Simulation summary

Compound & Symmetry & Theory & Cell volume per atom [Å3/atom] \\
\hline
Ca3ScSe4 & Cmmm & r2SCAN & 24 \\
Na2AuSb2 & C2/m & r2SCAN+rVV10 & 26 \\
ordered K0.5Li1.5O & P2_1/c & r2SCAN & 11 \\
La4CoIr & Cmmm & r2SCAN & 32 \\